Calculated properties

B2GP-PLYP-D3(BJ)//ωB97X-D3(BJ) gives the gas-phase dissociative ionization e⁻ + Cu(nacnac)(NH3) → Cu(NH3)⁺ + nacnac + 2 e⁻ (nacnac: N,N'-dimethyl-2,4-pentanediiminato) (remark: not checked against measurements; spin-contaminated) a reaction threshold energy from thermochemistry at 0 K of 9.81 eV. B2GP-PLYP-D3(BJ)//ωB97X-D3(BJ) gives the gas-phase dissociative ionization e⁻ + Ag(MeCp) → Ag⁺ + MeCp + 2 e⁻ (remark: not checked against measurements) a reaction threshold energy from thermochemistry at 0 K of 9.08 eV. B2GP-PLYP-D3(BJ)//ωB97X-D3(BJ) gives the gas-phase dissociative electron attachment e⁻ + AlMe(NCO) → Al(NCO) + CH3⁻ (remark: not checked against measurements) a reaction threshold energy from thermochemistry at 0 K of 1.55 eV. PBE0-D3(BJ)//ωB97X-D3(BJ) gives the gas-phase DEA reaction SnH3Br + e⁻ → SnH2Br + H⁻ (remark: not checked against measurements) a reaction threshold energy from thermochemistry at 0 K of 2.41 eV. PBE0-D3(BJ)//ωB97X-D3(BJ) predicts that the Cl-loss channel forming TiCl2(OAc)⁻ in DEA to gaseous TiCl3(OAc) (remark: not checked against measurements) has a reaction threshold energy from thermochemistry at 0 K of 1.88 eV. PBE0-D3(BJ)//ωB97X-D3(BJ) gives the gas-phase dissociative ionization e⁻ + MoCpBr → MoBr⁺ + Cp + 2 e⁻ (remark: not checked against measurements) a reaction threshold energy from thermochemistry at 0 K of 11.77 eV. r²SCAN-D4//ωB97X-D3(BJ) predicts that the gas-phase dissociative electron attachment e⁻ + Co(CO) → Co⁻ + CO (remark: not checked against measurements) has a reaction threshold energy from thermochemistry at 0 K of 0.69 eV. ωB97M-V//ωB97X-D3(BJ) gives the ionizing collision of an electron with a free TaCl2Br2 molecule producing TaCl2Br + Br⁺ + 2e (remark: not checked against measurements; a ground state's spin is unsure) a reaction threshold energy from thermochemistry at 0 K of 15.41 eV. PBE0-D3(BJ)//ωB97X-D3(BJ) predicts that the gas-phase dissociative ionization e⁻ + Zr(SMe)4 → Zr(SMe)3⁺ (rearranged) + SMe + 2 e⁻ (remark: not checked against measurements) has a reaction threshold energy from thermochemistry at 0 K of 9.85 eV. B2GP-PLYP-D3(BJ)//ωB97X-D3(BJ) gives the gas-phase dissociative ionization e⁻ + PEt3 → PEt2 + C2H5⁺ + 2 e⁻ (remark: not checked against measurements) a reaction threshold energy from thermochemistry at 0 K of 11.01 eV. ωB97M-V//ωB97X-D3(BJ) gives the gas-phase dipolar dissociation e⁻ + ScCl3(CO) → ScCl3⁻ + CO⁺ + e⁻ (remark: not checked against measurements) a reaction threshold energy from thermochemistry at 0 K of 12.93 eV. CCSD(T)//ωB97X-D3(BJ) gives the gas-phase ion-pair formation e⁻ + SiMe2(OiPr) → SiMe(OiPr)⁺ + CH3⁻ + e⁻ (remark: not checked against measurements) a reaction threshold energy from thermochemistry at 0 K of 9.91 eV. ωB97M-V//ωB97X-D3(BJ) gives the gas-phase dissociative electron attachment e⁻ + Zr(OMe)4(CO) → Zr(OMe)3(CO)⁻ + OCH3 (remark: not checked against measurements) a reaction threshold energy from thermochemistry at 0 K of 3.59 eV. PBE0-D3(BJ)//ωB97X-D3(BJ) gives the gas-phase dissociative ionization e⁻ + In(C5Me5)Me → InMe + C5Me5⁺ + 2 e⁻ (remark: not checked against measurements) a reaction threshold energy from thermochemistry at 0 K of 7.65 eV. B2GP-PLYP-D3(BJ)//ωB97X-D3(BJ) predicts that the gas-phase ion-pair formation e⁻ + Mg(iPr)Cl → Mg(iPr)⁺ + Cl⁻ + e⁻ (remark: not checked against measurements) has a reaction threshold energy from thermochemistry at 0 K of 7.52 eV. CCSD(T)//ωB97X-D3(BJ) predicts that the gas-phase ion-pair dissociation e⁻ + RuCl(CO) → Ru(CO)⁺ + Cl⁻ + e⁻ (remark: not checked against measurements; a ground state's spin is unsure) has a reaction threshold energy from thermochemistry at 0 K of 7.64 eV.